Calculated properties

crystal, case, theory, remark, result
additional O atom in a-Ti47N33O20, "single-cell value without ZPE, topmost saddle of the optimal percolation path, neighbors Ti (1.79 Å), Ti (2.11 Å), Ti (2.13 Å)", PBEsol on rescaled r²SCAN geometries, "not checked against measurements; exchange with the host's own atoms wasn't searched, and may be easier; for H in metallic glasses such barriers are mostly above the measured ones; a learned potential made the glass", "activation energy of permeability (per atom, from triplet-state O2 gas) -1.66 eV; activation energy for diffusion 2.98 eV"
an O vacancy in amorphous Ga-Zn oxide (Ga:Zn = 2:1), mean over 16 sites with 2 Ga + 1 Zn around the O site, hybrid DFT (HSE06), a learned potential made the glass; not checked against measurements, "minimum activation energy for a single vacancy jump, charge state +2 0.88 eV"
aqueous oxidation of the Si-Sb bond of SiF3-SbH2 (a cluster model of antimony-doped silicon) by H2O2, "microsolvated by 3 additional H2O, c(etchant) = 1 mol/L, oxidation in multiple steps", ωB97M-V/C-PCM//B3LYP-D4, this method missed its lab check, "G_rel of the reactant complex (RC) at 25 °C, with the infinitely separated reactants set to zero 33.1 kJ mol⁻¹; Gibbs free energy of the first transition state (Si-O bond formation and H transfer) relative to the separated reactants at 25 °C 32.7 kJ mol⁻¹; Gibbs free energy of the intermediate (adduct) relative to the separated reactants at 25 °C 40.5 kJ mol⁻¹; ΔG(isolated reactants → TS2) at 25 °C (Sb-O formation, Si-Sb and O-O cleavage and H transfer in TS2) 61.1 kJ mol⁻¹; G_rel of the product complex (25 °C, reference: infinitely separated reactants) -413.4 kJ mol⁻¹"
N on O's site near the interface of SiO2 on the polar faces of GaN, "1.2 Å into the amorphous SiO2 from interface 2, the N face, (000-1), of GaN against SiO2, at a site bonded to 2 Si", HISS, one site in one model; a metastable level in HSE06; includes a wider rearrangement of the stack; not converged with the cell's size; the same calculation in HSE06 missed its lab check, energy of the +1/0 transition level relative to the valence-band edge of GaN 2.88 eV